DFT results

With LAK on r2SCAN geometries, we obtain for 3C-SiC (space group F-43m) doped with 1.5×10²¹ cm⁻³ Al occupying 3.12% of the C sites (periodic charge-neutral doping, pristine r2SCAN lattice constants, SOC not included) (remark: not checked against measurements; the valence band edge is ill-defined) a theoretical mean energy of the lowest minority-spin impurity band in the gap (above the valence band edge) of 1.09 eV, a theoretical bottom of the lowest minority-spin impurity band in the gap (above the valence band edge) of 0.94 eV, a theoretical top of the lowest minority-spin impurity band in the gap (above the valence band edge) of 1.56 eV, an occupancy f of the lowest minority-spin impurity band (IB) in the gap of 96 %, a share on Al of the lowest minority-spin impurity band in the gap of 21 % and a fraction of the lowest minority-spin in-gap impurity band localized on the neighbors of Al of 33 %.
Calculations on Ge-doped GaN (P63mc, 2.78% of N sites substituted, 1.2×10²¹ cm⁻³) (periodic charge-neutral doping, pristine r2SCAN lattice constants, SOC not included) with LAK on r2SCAN geometries (remark: not checked against measurements; the valence band edge is ill-defined) yield a theoretical mean energy of the lowest minority-spin impurity band in the gap (above the valence band edge) of 0.80 eV, a theoretical bottom of the lowest minority-spin impurity band in the gap (above the valence band edge) of 0.72 eV, a theoretical top of the lowest minority-spin impurity band in the gap (above the valence band edge) of 0.82 eV, an occupancy f of the lowest minority-spin impurity band (IB) in the gap of 100 %, a share on Ge of the lowest minority-spin impurity band in the gap of 30 % and a fraction of the lowest minority-spin in-gap impurity band localized on the neighbors of Ge of 25 %.
Calculations on hexagonal SiC (4H, P6₃mc) with 3.0×10²¹ Ga atoms/cm³ occupying 6.25% of the C positions (charge-neutral periodic doping, hexagonal site bonded to 4 silicon atoms, cell fixed to the undoped r2SCAN lattice, dopant site symmetry 3m, no spin-orbit interaction) with HSE06 on r2SCAN geometries (remark: not checked against measurements; another form is close in energy, and other methods may prefer it; the valence band edge is ill-defined) yield a theoretical mean energy of the lowest minority-spin impurity band in the gap (above the valence band edge) of 0.31 eV, a theoretical bottom of the lowest minority-spin impurity band in the gap (above the valence band edge) of -0.49 eV, a theoretical top of the lowest minority-spin impurity band in the gap (above the valence band edge) of 0.79 eV, an occupancy f of the lowest minority-spin impurity band (IB) in the gap of 100 %, a share on Ga of the lowest minority-spin impurity band in the gap of 29 % and a fraction of the lowest minority-spin in-gap impurity band localized on the neighbors of Ga of 32 %.
Calculations on heavily aluminum-doped 3C-SiC (F-43m) with 1.56% carbon-site substitution (7.6×10²⁰ cm⁻³) (periodic charge-neutral doping, pristine r2SCAN lattice constants, SOC not included) with TASK on r2SCAN geometries (remark: not checked against measurements) yield a theoretical mean energy of the lowest minority-spin impurity band in the gap (above the valence band edge) of 1.24 eV, a theoretical bottom of the lowest minority-spin impurity band in the gap (above the valence band edge) of 1.08 eV, a theoretical top of the lowest minority-spin impurity band in the gap (above the valence band edge) of 1.71 eV, an occupancy f of the lowest minority-spin impurity band (IB) in the gap of 96 %, a share on Al of the lowest minority-spin impurity band in the gap of 20 % and a fraction of the lowest minority-spin in-gap impurity band localized on the neighbors of Al of 33 %.
With HSE06 on r2SCAN geometries, we obtain for nitrogen-doped 4H-SiC (P6_3mc) with [N_Si] = 7.6×10²⁰ cm⁻³ (1.56% of that sublattice) (uncharged dopants in a regular array, each on a quasi-cubic site next to 4 carbon atoms, r2SCAN lattice as before doping, mirror-only site symmetry, SOC ignored) (remark: not checked against measurements; another form is close in energy, and other methods may prefer it; the valence band edge is ill-defined) a theoretical mean energy of the lowest minority-spin impurity band in the gap (above the valence band edge) of 0.34 eV, a theoretical bottom of the lowest minority-spin impurity band in the gap (above the valence band edge) of 0.13 eV, a theoretical top of the lowest minority-spin impurity band in the gap (above the valence band edge) of 0.52 eV, an occupancy f of the lowest minority-spin impurity band (IB) in the gap of 100 %, a share on N of the lowest minority-spin impurity band in the gap of 20 % and a fraction of the lowest minority-spin in-gap impurity band localized on the neighbors of N of 24 %.
With r2SCAN meta-GGA, we obtain for 4H-SiC (P63mc) with Bi on 2.78% of the C sites (1.3×10²¹ cm⁻³) (periodic array of neutral dopants, site beside 4 Si (hexagonal), at the undoped r2SCAN lattice, site symmetry 3m, no spin-orbit coupling) (remark: not checked against measurements; another form is close in energy, and other methods may prefer it; the valence band edge is ill-defined) a theoretical mean energy of the lowest minority-spin impurity band in the gap (above the valence band edge) of 0.25 eV, a theoretical bottom of the lowest minority-spin impurity band in the gap (above the valence band edge) of 0.01 eV, a theoretical top of the lowest minority-spin impurity band in the gap (above the valence band edge) of 0.94 eV, an occupancy f of the lowest minority-spin impurity band (IB) in the gap of 100 %, a share on Bi of the lowest minority-spin impurity band in the gap of 28 % and a fraction of the lowest minority-spin in-gap impurity band localized on the neighbors of Bi of 14 %.
With TASK on r2SCAN geometries, we obtain for 3C-SiC (space group F-43m) doped with 1.8×10²¹ cm⁻³ In occupying 3.7% of the C sites (periodic charge-neutral doping, pristine r2SCAN lattice constants, SOC not included) (remark: not checked against measurements) a theoretical mean energy of the lowest minority-spin impurity band in the gap (above the valence band edge) of 1.51 eV, a theoretical bottom of the lowest minority-spin impurity band in the gap (above the valence band edge) of 1.06 eV, a theoretical top of the lowest minority-spin impurity band in the gap (above the valence band edge) of 2.59 eV, an occupancy f of the lowest minority-spin impurity band (IB) in the gap of 95 %, a share on In of the lowest minority-spin impurity band in the gap of 34 % and a fraction of the lowest minority-spin in-gap impurity band localized on the neighbors of In of 29 %.
Calculations on 4H-SiC (P63mc) with N on 6.25% of the Si sites (3.0×10²¹ cm⁻³) (periodic array of neutral dopants, site beside 4 C (quasi-cubic), at the undoped r2SCAN lattice, site symmetry m, no spin-orbit coupling) with LAK on r2SCAN geometries (remark: not checked against measurements; another form is close in energy, and other methods may prefer it; the valence band edge is ill-defined) yield a theoretical mean energy of the lowest minority-spin impurity band in the gap (above the valence band edge) of 0.23 eV, a theoretical bottom of the lowest minority-spin impurity band in the gap (above the valence band edge) of -0.56 eV, a theoretical top of the lowest minority-spin impurity band in the gap (above the valence band edge) of 0.79 eV, an occupancy f of the lowest minority-spin impurity band (IB) in the gap of 100 %, a share on N of the lowest minority-spin impurity band in the gap of 15 % and a fraction of the lowest minority-spin in-gap impurity band localized on the neighbors of N of 39 %.
Calculations on hexagonal SiC (4H, P6₃mc) with 3.0×10²¹ Al atoms/cm³ occupying 6.25% of the C positions (charge-neutral periodic doping, hexagonal site bonded to 4 silicon atoms, cell fixed to the undoped r2SCAN lattice, dopant site symmetry 3m, no spin-orbit interaction) with HSE06 on r2SCAN geometries (remark: not checked against measurements; another form is close in energy, and other methods may prefer it) yield a theoretical mean energy of the lowest minority-spin impurity band in the gap (above the valence band edge) of 0.76 eV, a theoretical bottom of the lowest minority-spin impurity band in the gap (above the valence band edge) of 0.11 eV, a theoretical top of the lowest minority-spin impurity band in the gap (above the valence band edge) of 1.17 eV, an occupancy f of the lowest minority-spin impurity band (IB) in the gap of 100 %, a share on Al of the lowest minority-spin impurity band in the gap of 20 % and a fraction of the lowest minority-spin in-gap impurity band localized on the neighbors of Al of 36 %.